r2SCAN meta-GGA run on Al substituting for Si at the coincidence interface of tetragonal MoSi2(110) with Ti-terminated TiN(111), most stable site, one solute atom per 0.71 nm², matched at 4:9 surface cells, rotated by 0.1°, TiN strained by 0.9% and 0.6% (remark: an idealized interface, with no sites tried inside the TiN) finished: site volume of the Al solute from Voronoi tessellation = 14.5 Å3